Computed values

| Crystal | Case | Method | Remark | Result |
|---|---|---|---|---|
| zircon-type ZrSiO₄ | (Al_Si + F_O) complex, charge -1, spin 1/2, about Cs symmetry, nucleus: Zr with 7 O at 2.16 to 2.34 Å and 1 F at 2.25 Å, with the most spin | r²SCAN on HSE06 geometries | not checked against measurements | ⁹¹Zr quadrupole coupling constant CQ -45.6 MHz |
| hafnon (HfSiO₄) | (P_Si + V_Hf) complex, charge -3, atom: P with 4 O at 1.50 to 1.58 Å, part of the defect | DFT (r2SCAN) | - | ground-state Bader charge of P 3.76 e |
| α-cristobalite SiO₂(101) surface with 4.9 single silanol groups per nm² | band of the torsion of OH bonded to Si (one mode per cell) at the reacting site after the step O-HfBr3* + NH3 → O-HfBr2(NH2)* + HBr (earlier: HfBr4 binds at O-H and loses Br as HBr), 1.6 nm² supercell | rev-vdW-DF2 | such values missed their lab check in r2SCAN+rVV10; the product may have lower forms | ν̃_harm 860 cm⁻¹ |
| reaction Co(iPr-amd)2* → Co(CH3CH(CH2)NC(CH3)NCH(CH3)CH3)(iPr-amd)* + H* on Co/Si-terminated CoSi(100) precovered with 0.6 iPr-amd per nm² | 1.56 nm² cell, iPr-amd: N,N'-diisopropylacetamidinate | rev-vdW-DF2 | this method missed its lab check on clean surfaces' barriers; an adsorbed state may be short-lived; the barrier may be far too high, as the path may not begin at the reactant's lowest pose | forward activation barrier from the adsorbed reactant 1.42 eV |
| V_N+O near the SiO₂-on-Si₃N₄ interface | a-SiO₂ side of interface 1, d = 1.1 Å | DFT (r2SCAN) | one site in one model; the defect moves or rebonds away from this site; its rebonding leaves an atom further out short of a bond; not checked against measurements | binding energy of O relative to a free O atom (positive if bound), charge state +1 before and after binding 7.04 eV; binding energy of O relative to a free O atom (positive if bound), charge state 0 before and after binding 6.63 eV; binding energy of O relative to a free O atom (positive if bound), charge state -1 before and after binding 6.88 eV; binding energy Eb referenced to an isolated O atom, positive for a bound state, for the Fermi level at the valence band maximum of amorphous Si₃N₄ 7.04 eV; energy required to remove the O atom to a free atom, with the Fermi level at midgap of amorphous Si₃N₄ 6.63 eV; binding energy of O relative to a free O atom (positive if bound), Fermi level at the CBM of amorphous Si₃N₄ 6.88 eV |
| interstitial H near the interface between nitrided SiO₂ and the polar faces of 4H-SiC | 4.7 Å into the 4H-SiC from interface 2, the C face, (000-1), of 4H-SiC against nitrided SiO2, bonded to 1 C at charge +1, bonded to 4 Si at charge -1 | hybrid DFT (HSE06) | one site in one model; this method missed its lab check | A_iso(1H) of the atom with the highest spin population, q = 0 1051.1 MHz |
| amorphous indium gallium zinc oxide (In:Ga:Zn = 2:3:1 in atomic ratio) with interstitial chlorine | site mean | DD-PBE0 | a learned potential made the glass; not checked against measurements; a lower hop is often missed; one hop doesn't show how mobile it is | minimum Ea for a single Cl hop (q = -1) 1.11 eV |
| amorphous Ga-Zn mixed oxide with a molar Ga-to-Zn ratio of 1:5 | metal atom (of those within 4 Å) whose 1s level changes most at an O vacancy (charge +2) | r²SCAN ΔSCF | not checked against measurements; a learned potential made the glass; some sites include a lasting rearrangement of the glass | 1σ spread of the Ga 2p core-level binding-energy shift over 4 sites where that atom is Ga 0.30 eV; 1σ spread of the Zn 2p core-level binding-energy shift over 25 sites where that atom is Zn 0.41 eV |